DFT results

| compound | symmetry | method | bulk elastic modulus [GPa] |
|---|---|---|---|
| C12H14CuN4O4 | P2_1, monoclinic | r2SCAN+rVV10 | 15 |